[r²SCAN+SOC] CuBSSe (Cc), (010) surface, 3.6 Å film (remark: doubtful: it includes the strain energy of another functional's geometry): surface energy = 0.23 J m⁻²
[SevenNet-0 (machine-learned potential)] Ni2PdAu3Zn6 (I4mm): V/N = 14.5 Å^3/atom
[r²SCAN] NaAcFeH6 (P3m1), neutral sodium on the iron site (Na_Fe), simulation box of 54 atoms: mean outward relaxation of the nearest neighbours around the defect = 0.486 Å, greatest distance moved by any host atom = 0.605 Å
[HSE] MnCoSn4, (100)-oriented film, t ≈ 10 Å, outermost Sn atoms replaced with In: net magnetic moment μ = 0.91 Bohr magnetons per atom
[rSCAN] CsCNSe (Pnma), (010)-oriented surface, 15.9 Å slab: E_vac − E_VBM = 5.35 eV
[r²SCAN] HfVS2Se2, neutral sulfur vacancy (Vac_S) (next to 1 Hf and 2 V) in a sheet, simulation box of 36 atoms: D(E) averaged from about 0.4 eV below to about 0.4 eV above EF = 0.271 states/eV per atom, spin polarisation of the electronic states near the Fermi level = 88.18 %, net μ_spin per cell = 8 μ_B, largest on-site spin moment = 1.544 μ_B
[GGA-PBEsol] SrY2F8 (C2): lowest zone-centre optic mode frequency (negative when imaginary) = 80.29 1/cm
[r²SCAN] ZrCu3 (P63/mmc), (0001) surface, 4.2 Å film: mean nearest-neighbour distance = 2.568 Å, geometric slab thickness excluding atomic radii = 2.057 Å, closest atom–atom distance = 2.542 Å
[r²SCAN] Pb4Sn3S4Se3 (Cm), neutral S vacancy (site 4 of 4), 42-atom cell, from the pure elements: energy of formation = 2.51 eV
[MACE-MPA-0 (machine-learned potential)] Ru3Co2Ni (P3m1), (11-20)-oriented surface, 5.3 Å slab: surface energy = 2.60 J m⁻²
[HSE] Co5Ni (P-62m), (10-10)-oriented surface, 7.4 Å slab (remark: doubtful: the run may have ended in a false, metastable or unconverged electronic or spin state): net magnetic moment μ = 1.81 Bohr magnetons per atom
[HSE] In5Al3As8 (Pm), neutral aluminum vacancy (V_Al) (site 3 of 3), 32-atom supercell, referenced to the pure elements (remark: doubtful: it includes the strain energy of another functional's geometry): energy of formation = 4.73 eV
[optPBE-vdW] Fe7Co2 (P-3m1), aluminum incorporated on the iron sublattice (Al_Fe) (next to 4 Co and 4 Fe), 1-in-28 replacement (remark: doubtful: it includes the strain energy of another functional's geometry): energy of substitution = -0.97 eV
[GGA-PBEsol] MnHgTe2 (R-3m), (11-20)-oriented surface, 7.6 Å slab: surface energy = 0.47 J m⁻²
[r²SCAN] Ca4YIn5 (P4/mmm), (110)-oriented surface, 8.0 Å slab (remark: doubtful): D(E) averaged from about 0.2 eV below to about 0.2 eV above EF = 0.709 states/eV per atom
[EAM (force field)] TiMo2 (I4/mmm): C44 = 103.5 GPa, ν_VRH = 0.294, polycrystalline longitudinal sound velocity = 6.320 km/s, polycrystalline shear wave velocity = 3.413 km/s, Debye temperature from elastic wave velocities = 449.3 K
[PET-MAD-S 1.6 (machine-learned potential)] SrCaZnAs2 (Cmc21), sulfur incorporated on the arsenic sublattice (S_As) (6-fold site), 1-in-12 replacement: energy of substitution = -0.94 eV
[HSE] Sr3Nb2O8 (R-3m): ΔHf = -3.03 eV atom⁻¹
[DFT-LDA] Ag2CuInS4 (I-4): D(E) averaged from about 0.2 eV below to about 0.2 eV above EF = 0.711 states/eV per atom
[HISS+SOC] In5PAs2Sb2 (Imm2), (100) surface, 6.6 Å film: calculated direct band gap = 1.183 eV
[r²SCAN] RbWCl6 (R-3m), V substituting for W, 1 in 4: spin polarisation of the electronic states near the Fermi level = 87.80 %, net μ_spin per cell = 3 μ_B, largest on-site spin moment = 0.979 μ_B
[r²SCAN] Cs2NaLi2Br5 (C2/m): conduction-band effective mass = 0.37 m_e
[MS-B86bl] Mg2IrAl3 (R-3m), Au substituting for Ir, 1 in 8 (remark: doubtful: it includes the strain energy of another functional's geometry): energy of substitution = 0.90 eV
[PET-MAD-S 1.6 (machine-learned potential)] PbSnS2 (P3m1), neutral lead vacancy (V_Pb), 36-atom supercell, referenced to the pure elements (remark: doubtful: it includes the strain energy of another functional's geometry): energy of formation = 1.45 eV